First-principles data

[DFT (r2SCAN)] monoclinic Ag2P2O7 (space group C2/m, monoclinic): largest spin moment within a sphere = 0.44 μB